First-principles data

Within PET-MAD-S 1.6+D3(BJ) (machine-learned potential), InAl2P3 (space group I-4m2) (remark: without LO-TO splitting) is found to have a highest optical phonon frequency at Γ of 439 cm⁻¹.
tetragonal PdIn<sub>2</sub>Sn<sub>2</sub> (space group I4mm) was studied in PET-OMAD-S (machine-learned potential), where its atomic volume equals 22.6 Å³/atom.